Simulation summary

HfAgGe2 [P4/nmm], Sn substituting for Ge (next to 4 Ge and 4 Hf), 1 in 16 by r²SCAN → D(E) averaged from about 0.4 eV below to about 0.4 eV above EF 0.372 states/eV per atom
Ca1 La1 Ru2 Sn2 [P4mm] by HSE → D(E) averaged from about 0.4 eV below to about 0.4 eV above EF 0.398 states/eV per atom